Calculated properties

(SF₃)(BF₄) (Cmc2₁, #36) by r2SCAN+rVV10 → density 2.20 g cm⁻³, energy above the convex hull of competing phases 19 meV atom⁻¹, E_coh per atom 4.10 eV/atom
Hf₄InGaC₂ (P6̄m2, #187) by r2SCAN → formation energy from the elements -0.8 eV/atom
BaPd₃Hf₄O₁₂ (100) surface (Im3̄, #204) by r2SCAN+rVV10 (remark: may be polar) → surface formation energy 1.4 J m-2
LaI2 (I4/mmm) by r2SCAN, with independent particles → film extinction coefficient at 193 nm 1.97, Re(ñ) of the film at 193 nm 2.07
NaNi3O6 (C2/m) by r2SCAN+U → elastic shear modulus 45 GPa, tensile modulus 112 GPa
CeMgSbN (P4/nmm, #129) by r2SCAN → atomic volume 22 Å^3/atom
Ba3ScSbTeS3 (P-3) by r2SCAN+rVV10 → elastic shear modulus 19 GPa, tensile modulus 49 GPa
Zn2AlTaN4 (I-4), temperature: 500, grain: 100 by Boltzmann equation in r2SCAN → average lattice thermal conductivity at 500 K from the Boltzmann transport equation with r2SCAN 24.47 W m-1 K-1, minimum over directions of the lattice thermal conductivity κl at 500 K from r2SCAN Boltzmann transport 24.21 W m-1 K-1, r2SCAN Boltzmann-transport lattice thermal conductivity anisotropy (highest/lowest direction) at 500 K 1.03, mean relative phonon linewidth at 500 K (BTE, r2SCAN) 1.71 %, wave-like tunneling fraction of the lattice thermal conductivity at 500 K from the Boltzmann transport equation with r2SCAN 0.81 %, κl,avg at T = 500 K and grain size d = 100 nm from r²SCAN Boltzmann transport calculations 10.36 W m-1 K-1
LuCuO₂ (P6₃/mmc, #194), temperature: 300, mass of: Lu, mass: 45.0 by Boltzmann equation in r2SCAN+U, with Lu's mass set to 45 → κC/(κP + κC) at room temperature (phonon BTE, r2SCAN+U, mass substitution on one element) 0.79 %, ratio of four-phonon to total scattering for heat-transporting modes at room temperature in an r2SCAN+U BTE calculation with the mass of one atomic species altered 10.0 %, phonon MFP at 50% κL accumulation at room temperature from the r2SCAN+U BTE with the atomic mass of one element modified 94.6 nm, a-axis lattice thermal conductivity at room temperature (BTE, r2SCAN+U, atomic mass of one element modified) 22.07 W m-1 K-1, b-axis κL at room temperature (r2SCAN+U, phonon BTE, one element's mass altered) 22.07 W m-1 K-1, phonon thermal conductivity in the c direction at room temperature from the BTE with r2SCAN+U force constants and an artificial mass for one element 33.58 W m-1 K-1
Nb2Fe2SnTe (P-4m2), (101) surface, no spin by r2SCAN+rVV10 (remark: may be polar) → surface formation energy 2.2 J m-2
La₃Lu₅Pd₄ (P4/mmm, #123) by r2SCAN → formation energy from the elements -0.6 eV/atom
RbAuAl₂Te₄ (P1, #1) by HSE06 → calculated electronic band gap 2.6 eV
Mg₃As₂Te₂Se₄ (R3̄m, #166) by r2SCAN+rVV10 → density 5.12 g cm⁻³, energy above the convex hull of competing phases 24 meV atom⁻¹, E_coh per atom 3.28 eV/atom
Cs2Hg3Se4 (Ibam), temperature: 300 by Boltzmann equation in r2SCAN+rVV10 → r2SCAN+vdW average phonon linewidth-to-frequency ratio at room temperature 8.2 %
TlCa₂SbO₆ (P2₁/c, #14), wavelength: 266, thickness: 1000, diameter: 30, bias: 2, gap: HSE06, bands: semilocal by a photodiode's simulation (drift-diffusion, with HSE06's gap and AMSET on r2SCAN's bands) → photodetector bandwidth 7.10 GHz, quantum efficiency at a wavelength of 266 nm 100 %, bandwidth-efficiency product 7.10 GHz, saturation photocurrent per unit area 1138.9 A/cm²
LiCoAs (P4/nmm, #129) by r2SCAN → atomic volume 14 Å^3/atom
TlPbAl3SiO8 (Pc) by r2SCAN → formation energy from the elements -2.7 eV/atom
Bi₁₇Te₂ (R3̄m, #166) by r2SCAN+rVV10, from the optical spectrum → intraband plasma energy ħω_p 2.56 eV
NiO2 (I4/m) by r2SCAN+U → density 4.86 g cm⁻³, energy above the convex hull of competing phases 194 meV atom⁻¹
ScGe₂ (111) surface (Cmcm, #63) by r2SCAN → vacuum work function 4.1 eV
P2S3 (P2/c), temperature: 300 by HSE06+D3 → largest eigenvalue of the κl tensor at room temperature (HSE06 + BTE) 8.06 W m-1 K-1, mean lattice contribution to the thermal conductivity at room temperature with all elements monoisotopic (Boltzmann equation, HSE06) 4.31 W m-1 K-1, relative weight of the four-phonon channel in the scattering of phonons that carry heat, from HSE06-based Boltzmann transport at room temperature 7.0 %, phonon mean free path at 50% cumulative lattice thermal conductivity at room temperature (BTE, HSE06) 16.1 nm, phonon thermal conductivity along a at room temperature from the BTE with HSE06 force constants 8.06 W m-1 K-1, κL along b at room temperature (BTE, HSE06) 3.93 W m-1 K-1
In₄GeS₄ (Pa3̄, #205) by r2SCANh, of the electrons alone, at long wavelengths → optical birefringence 0.000, refractive index 2.645
TlInGaI₃ (P2₁/m, #11) by HSE06, on the structure from r2SCAN+rVV10 → high-frequency dielectric constant (HSE06) 7.56
Nb2O3F3 (F-43m) by r2SCAN → atomic volume 19 Å^3/atom